DFT results

With PBEsol+DMFT, we obtain for GeMoTe3 (R-3) a largest lasting moment of a d shell in the paramagnet of 2.734 μB and a largest instantaneous moment of a d shell of 3.026 μB.
With PBEsol+DMFT, we obtain for Heusler MnFe₂Si (-0.8% biaxial strain in the (110) plane) a largest lasting moment of a d shell in the paramagnet of 2.638 μB and a largest instantaneous moment of a d shell of 2.991 μB.